First-principles data

We ran DFT-r2SCAN on La3CuAg2 (space group P4/mmm) and found that its electrons per atom (filled shells, Ag 4d) is 9.7 and its band centre from the Fermi level (filled shells, Ag 4d) is -5.07 eV.
When C14H16MnN2O6 (space group P21/c) is calculated with r²SCAN+rVV10, the electrons per atom (filled shells, C 2p) is 2.5, the band centre from the valence band top (filled shells, C 2p) is -6.15 eV, the electrons per atom (filled shells, O 2p) is 4.8 and the band centre from the valence band top (filled shells, O 2p) is -4.99 eV.
We ran DFT-r2SCAN on Ba3Al2Si4 (space group C2/m) and found that its electrons per atom (filled shells, Ba 5p) is 6.0, its band centre from the Fermi level (filled shells, Ba 5p) is -13.78 eV, its electrons per atom (filled shells, Al 3p) is 2.6, its band centre from the Fermi level (filled shells, Al 3p) is -3.21 eV, its electrons per atom (filled shells, Si 3p) is 3.4 and its band centre from the Fermi level (filled shells, Si 3p) is -3.09 eV.
When GdYB8 (space group Cmmm) is calculated with DFT-r2SCAN, the electrons per atom (filled shells, Gd 5d) is 1.9, the band centre from the Fermi level (filled shells, Gd 5d) is -4.12 eV, the electrons per atom (filled shells, Gd 4f) is 7.1, the band centre from the Fermi level (filled shells, Gd 4f) is -5.16 eV, the electrons per atom (filled shells, Y 4d) is 1.8 and the band centre from the Fermi level (filled shells, Y 4d) is -3.97 eV.
We ran r²SCAN+rVV10 on Ba2TiSe5 (space group P21/c) and found that its electrons per atom (filled shells, Ba 5p) is 6.0, its band centre from the valence band top (filled shells, Ba 5p) is -12.31 eV, its electrons per atom (filled shells, Ti 3d) is 2.7, its band centre from the valence band top (filled shells, Ti 3d) is -1.96 eV, its electrons per atom (filled shells, Se 4p) is 4.8 and its band centre from the valence band top (filled shells, Se 4p) is -1.90 eV.
When CaRu4B4 (space group P42/n) is calculated with DFT-r2SCAN, the electrons per atom (filled shells, Ru 4d) is 7.2, the band centre from the Fermi level (filled shells, Ru 4d) is -3.11 eV, the electrons per atom (filled shells, B 2p) is 2.5 and the band centre from the Fermi level (filled shells, B 2p) is -4.20 eV.
We ran DFT-r2SCAN on MgHf2Rh2 (space group P4/mbm) and found that its electrons per atom (filled shells, Hf 5d) is 3.0, its band centre from the Fermi level (filled shells, Hf 5d) is -2.62 eV, its electrons per atom (filled shells, Rh 4d) is 8.4 and its band centre from the Fermi level (filled shells, Rh 4d) is -3.03 eV.
We ran DFT-r2SCAN on Mg2GaTaN4 (space group Pmn21) and found that its electrons per atom (filled shells, Ga 4s) is 0.8, its band centre from the valence band top (filled shells, Ga 4s) is -7.82 eV, its electrons per atom (filled shells, Ga 4p) is 1.0, its band centre from the valence band top (filled shells, Ga 4p) is -3.01 eV, its electrons per atom (filled shells, Ta 5d) is 2.8 and its band centre from the valence band top (filled shells, Ta 5d) is -2.71 eV.